Within rev-vdW-DF2//r²SCAN+rVV10, the reaction O-H* + O-ZnMe* → (O)2Zn* + CH4 (later ligand exchange; following O-H* + ZnMe2 → O-ZnMe* + CH4; the grafted Zn is bonded to one O of the surface) on a-SiO$_{2}$ with 4.1 OH/nm² (in-plane supercell area 1.45 nm²) (remark: r2SCAN+rVV10 missed its lab check on barriers; may be largely strain; one patch of a glass that a learned potential made) is found to have a forward activation energy of 1.29 eV and an energy barrier of the reverse surface reaction, from adsorbed products of 1.25 eV.

The etch step (*Si)2(*SiH)SiH + Br2(g) → (*Si)2(*SiH)SiBr + HBr(g) (Br2 replacing H) on Si(100) 2×1 with both atoms of every dimer bearing one H (1.18 nm² slab cell) was studied in rev-vdW-DF2//r²SCAN+rVV10 (remark: r2SCAN+rVV10 missed its lab check on barriers; a lower path may exist; a spin crossing wasn't calculated; a structure isn't fully relaxed; its electronic state is in doubt; other bonds change too; the saddle covers only part of the step), where its E$_{act}$ relative to an intermediate state equals 1.45 eV, its transition state energy with respect to the separated reactants equals 0.46 eV and its transition-state energy relative to the adsorbed products equals 2.47 eV.